Formula  Space group  Case  Functional  Remark  Result  observed
RhSeBr  No. 156  -  LDA  without LO-TO splitting  highest zone-center phonon 289 cm-1  -
MgPd2  No. 62  -  PBEsol  -  formation energy -0.57 eV/atom  -
WV3C2N2  No. 187  -  r2SCAN  -  density of states within about 0.2 eV of the Fermi level 0.466 states/eV per atom; spin polarisation near the Fermi level -14.09 %; largest spin moment on one atom 0.838 μB  -
V3PdCu  No. 107  -  PET-OMat-S (machine-learned potential)  -  formation energy -0.11 eV/atom  -
ordered In0.25Ga0.25Al0.5P  No. 16  -  PBEsol  -  density 4.403 g/cm³; mean distance to the nearest neighbour 2.485 Å; lattice constant a 2.887 Å; lattice constant b 6.850 Å; lattice constant c 6.913 Å; mean distance from the P site to its 6 nearest neighbours 2.656 Å  -
cubic Mg2Ge  -  +2% strain along the [001] axis, no transverse cell relaxation  HSE06+BSE  -  median energy of the optical transitions 2.753 eV  -
wurtzite InAs  No. 186  uniaxial [0001] strain of +1%  r2SCAN  -  lattice constant a 4.302 Å; lattice constant c 7.154 Å; density 5.496 g/cm³; mean distance to the nearest neighbour 2.646 Å; shortest distance from As to its first shell of neighbours 2.646 Å; longest distance from As to its first shell of neighbours 2.666 Å  unstrained InAs (sphalerite, F-43m): density = 5.66 g/cm³; unstrained InAs (wurtzite, P63mc): a = 4.274 Å
Y5NiSe4  No. 87  -  r2SCAN+rVV10  -  formation energy -1.74 eV/atom  -
La3CuZrS7  No. 173  under biaxial strain of +2.4% in the (10-10) plane, other dimensions fixed  HISS  -  electron effective mass 0.73 m_e  -
PtCu3Al6  No. 156  -  LDA  -  density of states within about 0.2 eV of the Fermi level 0.292 states/eV per atom  -
AuPF6  No. 15  -  PBEsol  doubtful  density 4.450 g/cm³; lattice constant b 5.195 Å; lattice constant c 10.27 Å  -
Mg5HgSSe5  No. 146  -  HSE06  -  theoretical smallest direct gap 2.794 eV  -
ordered Hg0.2Cd0.8S0.4Te0.6  No. 160  -  PBEsol  -  volume 30.3 Å³/atom  -
MgSc2Rh  No. 123  -  HSE12s  -  theoretical band gap 0.00 eV  -
NiCo6Ag  No. 123  at p = 6 GPa  HSE06  doubtful: the cell isn't fully relaxed  theoretical band gap 0.00 eV  -
SiC  No. 115  -  PBEsol  -  density of states within about 0.2 eV of the Fermi level 0.209 states/eV per atom  -